Relaxed structures from a DFT study of Si3H8 adsorbed on Co/Si-terminated CoSi(100) precovered with 0.6 iPr-dad per nm²

They can include metastable forms and reference structures, such as a clean host or a free molecule. Learned potentials proposed many of the starting structures, and made any amorphous part.

A slab (C8Co64H24N2Si67), relaxed in rev-vdW-DF2 with the first 64 atoms held:
165
Lattice="12.4992 0 0 0 12.4992 0 0 0 25" pbc="T T F"
Co 0 2.219 6
Co 6.25 2.219 6
Co 3.125 5.344 6
Co 9.374 5.344 6
Co 0 8.469 6
Co 6.25 8.469 6
Co 3.125 11.594 6
Co 9.374 11.594 6
Si 0.983 0 6.055
Si 7.232 0 6.055
Si 4.107 3.125 6.055
Si 10.357 3.125 6.055
Si 0.983 6.25 6.055
Si 7.232 6.25 6.055
Si 4.107 9.374 6.055
Si 10.357 9.374 6.055
Si 4.687 0.58 6.874
Si 10.937 0.58 6.874
Co 2.468 1.562 6.929
Co 8.718 1.562 6.929
Si 1.562 3.704 6.874
Si 7.812 3.704 6.874
Co 5.593 4.687 6.929
Co 11.842 4.687 6.929
Si 4.687 6.829 6.874
Si 10.937 6.829 6.874
Co 2.468 7.812 6.929
Co 8.718 7.812 6.929
Si 1.562 9.954 6.874
Si 7.812 9.954 6.874
Co 5.593 10.937 6.929
Co 11.842 10.937 6.929
Co 4.687 2.468 8.21
Co 10.937 2.468 8.21
Co 1.562 5.593 8.21
Co 7.812 5.593 8.21
Co 4.687 8.718 8.21
Co 10.937 8.718 8.21
Co 1.562 11.842 8.21
Co 7.812 11.842 8.21
Si 0.58 1.562 8.264
Si 6.829 1.562 8.264
Si 3.704 4.687 8.264
Si 9.954 4.687 8.264
Si 0.58 7.812 8.264
Si 6.829 7.812 8.264
Si 3.704 10.937 8.264
Si 9.954 10.937 8.264
Co 5.344 0 9.139
Co 11.594 0 9.139
Si 3.125 0.983 9.084
Si 9.374 0.983 9.084
Co 2.219 3.125 9.139
Co 8.469 3.125 9.139
Si 0 4.107 9.084
Si 6.25 4.107 9.084
Co 5.344 6.25 9.139
Co 11.594 6.25 9.139
Si 3.125 7.232 9.084
Si 9.374 7.232 9.084
Co 2.219 9.374 9.139
Co 8.469 9.374 9.139
Si 0 10.357 9.084
Si 6.25 10.357 9.084
Co 0.019 2.225 10.418
Co 6.263 2.214 10.42
Co 9.381 5.336 10.421
Co 3.137 5.352 10.423
Co 0.023 8.465 10.416
Co 6.26 8.458 10.418
Co 3.144 11.596 10.418
Co 9.384 11.606 10.431
Si 0.987 0.004 10.477
Si 7.235 0.012 10.502
Si 4.109 3.125 10.492
Si 10.364 3.123 10.494
Si 7.23 6.25 10.487
Si 0.986 6.257 10.498
Si 4.107 9.367 10.486
Si 10.366 9.367 10.475
Si 4.704 0.567 11.291
Si 10.965 0.561 11.317
Co 2.474 1.563 11.342
Si 1.587 3.693 11.3
Si 7.816 3.694 11.317
Co 5.599 4.661 11.296
Si 4.685 6.814 11.309
Si 10.947 6.819 11.303
Co 8.729 7.797 11.295
Si 1.583 9.932 11.303
Si 7.805 9.946 11.294
Co 5.61 10.899 11.297
Co 11.851 10.908 11.339
Co 8.727 1.573 11.364
Co 11.837 4.684 11.358
Co 2.459 7.824 11.37
Co 4.744 2.479 12.614
Co 11.003 2.455 12.61
Co 1.577 5.564 12.603
Co 7.834 5.608 12.604
Co 4.73 8.723 12.598
Co 10.992 8.711 12.584
Co 1.565 11.815 12.557
Co 7.849 11.869 12.621
Si 9.956 10.924 12.736
Si 0.603 1.484 12.838
Si 9.935 4.666 12.8
Si 3.712 10.893 12.804
Si 6.862 1.541 12.886
Si 3.716 4.66 12.868
Si 0.614 7.75 12.891
Si 6.854 7.796 12.859
Si 3.22 0.863 13.444
Si 6.308 4.083 13.443
Co 5.319 6.197 13.418
Si 9.423 7.217 13.44
Co 8.464 9.334 13.404
Co 5.322 12.428 13.39
Si 9.486 0.916 13.492
Co 2.248 2.985 13.541
Si 0.077 4.01 13.48
Co 11.549 6.169 13.543
Si 3.199 7.165 13.491
Si 0.07 10.216 13.485
Si 6.34 10.305 13.458
Co 11.577 12.419 13.541
Co 8.516 3.026 13.579
Co 2.204 9.325 13.62
H 7.964 2.661 14.944
H 2.811 2.84 14.98
H 11.719 6.626 14.998
N 12.01 10.971 15.052
H 10.118 10.098 15.176
Si 11.417 4.907 15.433
H 4.217 8.916 15.444
N 2.454 10.012 15.371
Si 1.285 3.487 15.524
Si 9.399 3.634 15.616
C 0.543 11.549 15.806
C 10.878 10.451 15.902
C 1.829 11.053 15.964
H 11.819 8.494 16.058
C 3.566 9.413 16.177
H 10.003 12.427 16.187
H 1.842 4.625 16.32
H 4.731 11.26 16.278
H 0.813 2.399 16.44
H 8.519 4.543 16.438
H 2.407 7.605 16.541
H 0.253 12.373 16.463
H 9.798 2.523 16.554
C 11.357 9.249 16.711
H 2.388 11.576 16.747
H 11.922 5.316 16.798
C 10.246 11.528 16.773
C 4.437 10.422 16.931
C 2.988 8.347 17.11
H 10.502 8.782 17.224
H 9.31 11.138 17.198
H 5.356 9.909 17.251
H 12.093 9.553 17.471
H 3.799 7.822 17.637
H 10.897 11.82 17.611
H 3.956 10.823 17.835
H 2.325 8.806 17.86

A slab (C8Co64H24N2Si67), relaxed in rev-vdW-DF2 with the first 64 atoms held:
165
Lattice="12.4992 0 0 0 12.4992 0 0 0 25" pbc="T T F"
Co 0 2.219 6
Co 6.25 2.219 6
Co 3.125 5.344 6
Co 9.374 5.344 6
Co 0 8.469 6
Co 6.25 8.469 6
Co 3.125 11.594 6
Co 9.374 11.594 6
Si 0.983 0 6.055
Si 7.232 0 6.055
Si 4.107 3.125 6.055
Si 10.357 3.125 6.055
Si 0.983 6.25 6.055
Si 7.232 6.25 6.055
Si 4.107 9.374 6.055
Si 10.357 9.374 6.055
Si 4.687 0.58 6.874
Si 10.937 0.58 6.874
Co 2.468 1.562 6.929
Co 8.718 1.562 6.929
Si 1.562 3.704 6.874
Si 7.812 3.704 6.874
Co 5.593 4.687 6.929
Co 11.842 4.687 6.929
Si 4.687 6.829 6.874
Si 10.937 6.829 6.874
Co 2.468 7.812 6.929
Co 8.718 7.812 6.929
Si 1.562 9.954 6.874
Si 7.812 9.954 6.874
Co 5.593 10.937 6.929
Co 11.842 10.937 6.929
Co 4.687 2.468 8.21
Co 10.937 2.468 8.21
Co 1.562 5.593 8.21
Co 7.812 5.593 8.21
Co 4.687 8.718 8.21
Co 10.937 8.718 8.21
Co 1.562 11.842 8.21
Co 7.812 11.842 8.21
Si 0.58 1.562 8.264
Si 6.829 1.562 8.264
Si 3.704 4.687 8.264
Si 9.954 4.687 8.264
Si 0.58 7.812 8.264
Si 6.829 7.812 8.264
Si 3.704 10.937 8.264
Si 9.954 10.937 8.264
Co 5.344 0 9.139
Co 11.594 0 9.139
Si 3.125 0.983 9.084
Si 9.374 0.983 9.084
Co 2.219 3.125 9.139
Co 8.469 3.125 9.139
Si 0 4.107 9.084
Si 6.25 4.107 9.084
Co 5.344 6.25 9.139
Co 11.594 6.25 9.139
Si 3.125 7.232 9.084
Si 9.374 7.232 9.084
Co 2.219 9.374 9.139
Co 8.469 9.374 9.139
Si 0 10.357 9.084
Si 6.25 10.357 9.084
Co 6.266 2.234 10.415
Co 12.496 2.209 10.414
Co 3.13 5.325 10.425
Co 9.391 5.36 10.424
Co 0.024 8.478 10.441
Co 6.265 8.471 10.416
Co 3.12 11.587 10.44
Co 9.382 11.576 10.413
Si 7.235 0.009 10.471
Si 4.106 3.129 10.489
Si 10.352 3.139 10.478
Si 0.984 6.239 10.498
Si 7.238 6.25 10.487
Si 4.11 9.372 10.487
Si 10.376 9.382 10.495
Si 0.98 12.48 10.523
Si 4.716 0.58 11.275
Si 10.915 0.573 11.296
Co 8.719 1.539 11.291
Si 1.567 3.684 11.317
Si 7.822 3.692 11.3
Co 11.861 4.664 11.309
Si 4.691 6.809 11.303
Si 10.957 6.82 11.312
Co 2.49 7.776 11.298
Si 7.831 9.937 11.285
Si 1.586 9.956 11.311
Co 5.582 10.946 11.332
Co 2.484 1.52 11.36
Co 5.585 4.69 11.356
Co 8.733 7.809 11.35
Co 11.878 10.932 11.386
Co 4.736 2.465 12.584
Co 10.929 2.503 12.587
Co 1.61 5.591 12.635
Co 7.862 5.588 12.597
Co 4.735 8.703 12.595
Co 10.981 8.738 12.621
Co 7.83 11.829 12.566
Si 0.509 1.601 12.68
Si 6.848 7.721 12.794
Si 3.75 10.908 12.838
Si 9.928 10.907 12.774
Co 1.618 11.887 12.782
Si 6.876 1.527 12.871
Si 3.705 4.608 12.857
Si 9.985 4.673 12.866
Si 0.623 7.784 12.879
Co 8.45 3.075 13.415
Co 11.592 6.199 13.425
Si 3.195 7.179 13.436
Co 2.242 9.307 13.395
Si 6.317 10.258 13.421
Si 3.327 0.929 13.479
Si 9.415 0.953 13.461
Co 2.101 3.024 13.51
Si 6.356 4.03 13.46
Si 0.047 4.074 13.494
Si 9.489 7.154 13.489
Co 8.469 9.232 13.528
Si 0.125 10.216 13.521
Co 5.384 12.418 13.542
Co 11.534 12.482 13.477
Co 5.348 6.148 13.569
C 1.59 12.492 14.796
N 2.328 1.271 14.934
H 5.041 5.527 14.923
H 8.852 9.633 14.943
H 5.302 0.47 14.964
N 12.021 11.217 14.98
C 0.145 12.459 15.137
Si 7.211 9.06 15.429
H 2.142 11.71 15.356
Si 5.801 11.338 15.518
H 4.632 2.612 15.604
Si 5.897 7.056 15.6
H 10.657 9.804 15.631
H 12.26 0.59 15.944
H 3.246 3.693 15.904
H 9.563 12.043 15.964
C 11.217 10.633 16.093
C 2.821 1.601 16.304
C 3.772 2.791 16.264
H 4.643 10.916 16.371
H 6.883 11.9 16.39
H 6.801 6.214 16.468
H 4.751 7.45 16.497
H 0.383 9.334 16.639
H 3.376 0.712 16.669
C 10.228 11.603 16.722
H 0.995 2.648 16.845
H 7.714 9.399 16.819
C 12.194 10.048 17.115
C 1.665 1.881 17.266
H 4.148 2.995 17.278
H 10.731 12.419 17.264
H 9.603 11.059 17.444
H 1.079 0.979 17.489
H 0.292 10.845 17.587
H 11.639 9.52 17.904
H 2.064 2.257 18.218

A slab (C8Co64H24N2Si67), relaxed in rev-vdW-DF2 with the first 64 atoms held:
165
Lattice="12.4992 0 0 0 12.4992 0 0 0 25" pbc="T T F"
Co 0 2.219 6
Co 6.25 2.219 6
Co 3.125 5.344 6
Co 9.374 5.344 6
Co 0 8.469 6
Co 6.25 8.469 6
Co 3.125 11.594 6
Co 9.374 11.594 6
Si 0.983 0 6.055
Si 7.232 0 6.055
Si 4.107 3.125 6.055
Si 10.357 3.125 6.055
Si 0.983 6.25 6.055
Si 7.232 6.25 6.055
Si 4.107 9.374 6.055
Si 10.357 9.374 6.055
Si 4.687 0.58 6.874
Si 10.937 0.58 6.874
Co 2.468 1.562 6.929
Co 8.718 1.562 6.929
Si 1.562 3.704 6.874
Si 7.812 3.704 6.874
Co 5.593 4.687 6.929
Co 11.842 4.687 6.929
Si 4.687 6.829 6.874
Si 10.937 6.829 6.874
Co 2.468 7.812 6.929
Co 8.718 7.812 6.929
Si 1.562 9.954 6.874
Si 7.812 9.954 6.874
Co 5.593 10.937 6.929
Co 11.842 10.937 6.929
Co 4.687 2.468 8.21
Co 10.937 2.468 8.21
Co 1.562 5.593 8.21
Co 7.812 5.593 8.21
Co 4.687 8.718 8.21
Co 10.937 8.718 8.21
Co 1.562 11.842 8.21
Co 7.812 11.842 8.21
Si 0.58 1.562 8.264
Si 6.829 1.562 8.264
Si 3.704 4.687 8.264
Si 9.954 4.687 8.264
Si 0.58 7.812 8.264
Si 6.829 7.812 8.264
Si 3.704 10.937 8.264
Si 9.954 10.937 8.264
Co 5.344 0 9.139
Co 11.594 0 9.139
Si 3.125 0.983 9.084
Si 9.374 0.983 9.084
Co 2.219 3.125 9.139
Co 8.469 3.125 9.139
Si 0 4.107 9.084
Si 6.25 4.107 9.084
Co 5.344 6.25 9.139
Co 11.594 6.25 9.139
Si 3.125 7.232 9.084
Si 9.374 7.232 9.084
Co 2.219 9.374 9.139
Co 8.469 9.374 9.139
Si 0 10.357 9.084
Si 6.25 10.357 9.084
Co 0.014 2.217 10.409
Co 6.256 2.22 10.412
Co 9.379 5.32 10.427
Co 3.139 5.363 10.416
Co 0.008 8.457 10.425
Co 6.271 8.484 10.433
Co 3.134 11.59 10.425
Co 9.372 11.588 10.442
Si 0.989 0.006 10.491
Si 4.107 3.141 10.471
Si 10.357 3.116 10.49
Si 7.234 6.249 10.492
Si 0.985 6.258 10.485
Si 4.121 9.385 10.492
Si 10.351 9.363 10.495
Si 7.235 12.48 10.518
Si 4.678 0.57 11.289
Si 10.969 0.57 11.271
Co 2.457 1.577 11.339
Si 1.563 3.701 11.305
Si 7.824 3.677 11.318
Co 5.592 4.696 11.339
Co 11.857 4.663 11.304
Si 4.719 6.833 11.303
Si 10.927 6.806 11.298
Co 8.733 7.771 11.301
Si 1.565 9.944 11.304
Si 7.835 9.95 11.315
Co 11.857 10.905 11.278
Co 8.752 1.516 11.365
Co 2.465 7.824 11.357
Co 5.625 10.928 11.393
Co 4.697 2.487 12.572
Co 11.002 2.493 12.608
Co 1.604 5.599 12.591
Co 7.832 5.575 12.61
Co 4.715 8.715 12.608
Co 10.98 8.723 12.617
Co 1.607 11.841 12.606
Si 6.777 1.585 12.667
Si 3.72 4.633 12.785
Si 9.942 4.627 12.826
Si 0.578 7.77 12.824
Si 3.694 10.883 12.781
Co 7.85 11.873 12.763
Si 0.631 1.561 12.865
Si 6.858 7.76 12.917
Si 10.014 10.921 12.855
Si 0.071 4.081 13.448
Co 11.554 6.176 13.415
Co 8.478 9.303 13.388
Si 0.048 10.319 13.424
Co 11.649 12.445 13.37
Si 3.207 0.935 13.455
Si 9.62 0.919 13.491
Co 8.364 3.016 13.516
Si 6.304 4.035 13.504
Si 3.208 7.153 13.461
Si 9.449 7.165 13.46
Si 6.357 10.199 13.531
Co 5.299 12.484 13.474
Co 2.244 3.06 13.575
Co 5.354 6.129 13.554
Co 2.176 9.271 13.586
C 7.819 12.452 14.764
N 8.567 1.208 14.915
H 1.919 2.426 14.918
H 5.87 6.528 14.919
N 5.745 11.225 14.983
H 1.928 9.687 15.053
C 6.391 12.448 15.157
H 8.357 11.637 15.287
Si 4.115 5.934 15.433
Si 2.288 8.003 15.514
H 4.224 9.948 15.52
Si 2.865 3.896 15.62
H 10.482 3.063 15.832
H 8.809 3.699 15.842
H 6.046 0.579 15.987
H 1.019 7.375 15.999
C 4.869 10.666 16.047
H 3.418 12.292 16.014
H 10.903 0.595 16.297
C 8.965 1.576 16.306
C 9.507 2.999 16.338
H 3.83 3.022 16.389
H 6.346 9.13 16.509
H 1.765 4.207 16.603
H 3.059 8.481 16.706
C 3.982 11.689 16.741
H 4.602 6.412 16.783
C 9.979 0.592 16.898
H 8.034 1.542 16.904
H 9.596 12.061 16.932
C 5.761 9.904 17.029
H 9.637 3.333 17.378
H 3.257 11.156 17.374
H 4.555 12.367 17.393
H 6.46 10.592 17.532
H 5.146 9.413 17.797
H 10.234 0.89 17.926

A slab (C8Co64H24N2Si67), relaxed in rev-vdW-DF2 with the first 64 atoms held:
165
Lattice="12.4992 0 0 0 12.4992 0 0 0 25" pbc="T T F"
Co 0 2.219 6
Co 6.25 2.219 6
Co 3.125 5.344 6
Co 9.374 5.344 6
Co 0 8.469 6
Co 6.25 8.469 6
Co 3.125 11.594 6
Co 9.374 11.594 6
Si 0.983 0 6.055
Si 7.232 0 6.055
Si 4.107 3.125 6.055
Si 10.357 3.125 6.055
Si 0.983 6.25 6.055
Si 7.232 6.25 6.055
Si 4.107 9.374 6.055
Si 10.357 9.374 6.055
Si 4.687 0.58 6.874
Si 10.937 0.58 6.874
Co 2.468 1.562 6.929
Co 8.718 1.562 6.929
Si 1.562 3.704 6.874
Si 7.812 3.704 6.874
Co 5.593 4.687 6.929
Co 11.842 4.687 6.929
Si 4.687 6.829 6.874
Si 10.937 6.829 6.874
Co 2.468 7.812 6.929
Co 8.718 7.812 6.929
Si 1.562 9.954 6.874
Si 7.812 9.954 6.874
Co 5.593 10.937 6.929
Co 11.842 10.937 6.929
Co 4.687 2.468 8.21
Co 10.937 2.468 8.21
Co 1.562 5.593 8.21
Co 7.812 5.593 8.21
Co 4.687 8.718 8.21
Co 10.937 8.718 8.21
Co 1.562 11.842 8.21
Co 7.812 11.842 8.21
Si 0.58 1.562 8.264
Si 6.829 1.562 8.264
Si 3.704 4.687 8.264
Si 9.954 4.687 8.264
Si 0.58 7.812 8.264
Si 6.829 7.812 8.264
Si 3.704 10.937 8.264
Si 9.954 10.937 8.264
Co 5.344 0 9.139
Co 11.594 0 9.139
Si 3.125 0.983 9.084
Si 9.374 0.983 9.084
Co 2.219 3.125 9.139
Co 8.469 3.125 9.139
Si 0 4.107 9.084
Si 6.25 4.107 9.084
Co 5.344 6.25 9.139
Co 11.594 6.25 9.139
Si 3.125 7.232 9.084
Si 9.374 7.232 9.084
Co 2.219 9.374 9.139
Co 8.469 9.374 9.139
Si 0 10.357 9.084
Si 6.25 10.357 9.084
Co 0.017 2.225 10.42
Co 6.265 2.213 10.42
Co 3.137 5.334 10.423
Co 9.379 5.35 10.421
Co 0.017 8.457 10.413
Co 6.264 8.466 10.419
Co 3.135 11.602 10.427
Co 9.395 11.598 10.42
Si 0.985 0.005 10.495
Si 7.237 0.012 10.48
Si 4.112 3.12 10.493
Si 10.362 3.125 10.494
Si 0.982 6.251 10.494
Si 7.232 6.256 10.49
Si 4.111 9.363 10.482
Si 10.363 9.371 10.477
Si 4.717 0.563 11.315
Si 10.954 0.564 11.297
Co 8.723 1.575 11.349
Si 1.586 3.688 11.303
Si 7.816 3.697 11.316
Co 5.603 4.663 11.303
Si 4.685 6.81 11.305
Si 10.943 6.824 11.302
Co 2.486 7.782 11.312
Co 8.703 7.838 11.344
Si 1.558 9.931 11.297
Si 7.83 9.947 11.294
Co 5.604 10.909 11.335
Co 11.861 10.896 11.301
Co 2.478 1.56 11.36
Co 11.832 4.684 11.357
Co 4.749 2.473 12.616
Co 10.997 2.46 12.613
Co 1.583 5.57 12.594
Co 7.827 5.601 12.614
Co 4.743 8.725 12.6
Co 10.977 8.709 12.581
Co 7.819 11.83 12.559
Co 1.595 11.851 12.613
Si 3.704 10.919 12.733
Si 9.931 4.66 12.798
Si 9.96 10.893 12.793
Si 0.604 1.503 12.865
Si 6.861 1.519 12.863
Si 3.716 4.667 12.855
Si 0.605 7.769 12.9
Si 6.859 7.777 12.852
Si 6.307 4.075 13.448
Co 5.313 6.196 13.43
Co 2.211 9.318 13.403
Co 11.565 12.407 13.407
Si 3.238 0.897 13.483
Si 9.466 0.878 13.454
Co 2.257 3.004 13.549
Si 0.075 4.022 13.481
Co 11.546 6.183 13.534
Si 3.197 7.187 13.475
Si 9.417 7.195 13.451
Si 6.328 10.237 13.481
Si 0.093 10.285 13.462
Co 5.332 12.431 13.516
Co 8.508 3.01 13.57
Co 8.463 9.332 13.617
H 7.978 2.62 14.94
H 2.827 2.921 14.989
H 11.768 6.68 14.963
N 5.785 10.976 15.056
H 3.872 10.144 15.156
Si 11.387 4.926 15.413
H 10.511 8.925 15.397
N 8.727 9.992 15.367
Si 1.266 3.49 15.526
Si 9.388 3.612 15.611
C 6.822 11.527 15.827
C 4.643 10.452 15.89
H 5.475 8.441 15.966
C 8.105 11.028 15.974
C 9.855 9.389 16.148
H 3.822 12.439 16.235
H 1.794 4.629 16.34
H 10.993 11.249 16.295
H 0.79 2.383 16.415
H 9.818 2.499 16.534
H 8.495 4.492 16.452
H 8.734 7.547 16.467
H 6.54 12.351 16.487
C 5.091 9.21 16.655
H 11.879 5.345 16.778
C 4.037 11.516 16.796
H 8.672 11.548 16.754
C 10.714 10.39 16.926
C 9.306 8.284 17.052
H 4.236 8.782 17.2
H 11.641 9.881 17.23
H 3.087 11.138 17.203
H 5.88 9.457 17.381
H 10.132 7.76 17.557
H 4.691 11.76 17.647
H 8.638 8.704 17.821
H 10.23 10.761 17.842

A slab (C8Co64H24N2Si67), relaxed in rev-vdW-DF2 with the first 64 atoms held:
165
Lattice="12.4992 0 0 0 12.4992 0 0 0 32.5" pbc="T T F"
Co 0 2.219 6
Co 6.25 2.219 6
Co 3.125 5.344 6
Co 9.374 5.344 6
Co 0 8.469 6
Co 6.25 8.469 6
Co 3.125 11.594 6
Co 9.374 11.594 6
Si 0.983 0 6.055
Si 7.232 0 6.055
Si 4.107 3.125 6.055
Si 10.357 3.125 6.055
Si 0.983 6.25 6.055
Si 7.232 6.25 6.055
Si 4.107 9.374 6.055
Si 10.357 9.374 6.055
Si 4.687 0.58 6.874
Si 10.937 0.58 6.874
Co 2.468 1.562 6.929
Co 8.718 1.562 6.929
Si 1.562 3.704 6.874
Si 7.812 3.704 6.874
Co 5.593 4.687 6.929
Co 11.842 4.687 6.929
Si 4.687 6.829 6.874
Si 10.937 6.829 6.874
Co 2.468 7.812 6.929
Co 8.718 7.812 6.929
Si 1.562 9.954 6.874
Si 7.812 9.954 6.874
Co 5.593 10.937 6.929
Co 11.842 10.937 6.929
Co 4.687 2.468 8.21
Co 10.937 2.468 8.21
Co 1.562 5.593 8.21
Co 7.812 5.593 8.21
Co 4.687 8.718 8.21
Co 10.937 8.718 8.21
Co 1.562 11.842 8.21
Co 7.812 11.842 8.21
Si 0.58 1.562 8.264
Si 6.829 1.562 8.264
Si 3.704 4.687 8.264
Si 9.954 4.687 8.264
Si 0.58 7.812 8.264
Si 6.829 7.812 8.264
Si 3.704 10.937 8.264
Si 9.954 10.937 8.264
Co 5.344 0 9.139
Co 11.594 0 9.139
Si 3.125 0.983 9.084
Si 9.374 0.983 9.084
Co 2.219 3.125 9.139
Co 8.469 3.125 9.139
Si 0 4.107 9.084
Si 6.25 4.107 9.084
Co 5.344 6.25 9.139
Co 11.594 6.25 9.139
Si 3.125 7.232 9.084
Si 9.374 7.232 9.084
Co 2.219 9.374 9.139
Co 8.469 9.374 9.139
Si 0 10.357 9.084
Si 6.25 10.357 9.084
Co 0.019 2.21 10.417
Co 6.26 2.217 10.425
Co 3.134 5.341 10.426
Co 9.386 5.34 10.426
Co 0.012 8.481 10.431
Co 6.262 8.464 10.429
Co 3.14 11.585 10.42
Co 9.397 11.593 10.423
Si 4.106 3.13 10.491
Si 10.357 3.128 10.473
Si 7.232 6.245 10.495
Si 0.98 6.25 10.496
Si 4.109 9.373 10.496
Si 10.362 9.379 10.502
Si 0.988 12.495 10.485
Si 7.242 12.492 10.481
Si 4.686 0.569 11.295
Si 10.962 0.571 11.296
Co 2.486 1.532 11.302
Co 8.728 1.544 11.339
Si 1.566 3.696 11.296
Si 7.827 3.694 11.321
Co 5.609 4.664 11.318
Co 11.852 4.664 11.302
Si 4.691 6.818 11.306
Si 10.943 6.822 11.305
Co 2.481 7.781 11.313
Co 8.735 7.783 11.315
Si 1.572 9.944 11.307
Si 7.824 9.941 11.302
Co 5.619 10.914 11.31
Co 11.843 10.956 11.366
Co 4.72 2.497 12.609
Co 10.939 2.46 12.555
Co 1.601 5.604 12.616
Co 7.853 5.599 12.616
Co 4.733 8.74 12.613
Co 10.98 8.733 12.627
Co 1.615 11.86 12.599
Co 7.878 11.861 12.601
Si 6.825 1.568 12.733
Si 0.582 1.54 12.795
Si 9.969 4.645 12.834
Si 6.859 7.792 12.838
Si 3.741 10.925 12.848
Si 3.725 4.667 12.857
Si 0.609 7.785 12.862
Si 10 10.906 12.858
Co 2.19 3.06 13.403
Co 5.333 6.204 13.418
Co 11.574 6.184 13.409
Co 2.218 9.324 13.406
Co 8.459 9.322 13.416
Co 5.346 12.46 13.401
Si 3.22 0.94 13.465
Si 9.455 0.87 13.483
Co 8.441 3.069 13.542
Si 0.07 4.041 13.454
Si 6.33 4.082 13.497
Si 3.218 7.196 13.477
Si 9.464 7.184 13.472
Si 0.1 10.309 13.488
Si 6.348 10.329 13.467
Co 11.592 12.468 13.616
N 8.894 1.615 15.05
H 7.005 0.732 15.16
N 11.842 0.648 15.371
H 1.124 12.079 15.424
C 9.928 2.177 15.82
C 7.77 1.059 15.891
C 11.211 1.681 15.973
H 8.663 11.573 15.964
C 0.475 0.069 16.164
H 1.609 1.938 16.243
H 6.879 3.016 16.244
H 9.641 3.004 16.475
H 11.858 10.741 16.555
C 8.255 12.329 16.653
C 7.139 2.104 16.803
H 11.773 2.206 16.752
C 1.342 1.095 16.901
C 12.433 11.497 17.111
H 2.276 0.599 17.206
H 6.213 1.69 17.227
H 7.413 11.876 17.197
H 9.035 0.099 17.381
H 7.797 2.375 17.643
H 0.762 10.992 17.629
H 0.87 1.489 17.814
H 11.771 11.948 17.868
H 4.21 1.3 19.295
H 5.091 3.558 19.348
H 2.699 3.187 19.496
Si 4.036 2.656 19.899
Si 4.2 2.566 22.237
H 5.534 2.004 22.617
H 5.002 5.613 22.642
H 3.145 1.651 22.778
H 2.611 5.257 22.812
Si 3.948 4.699 23.175
H 4.059 4.657 24.663
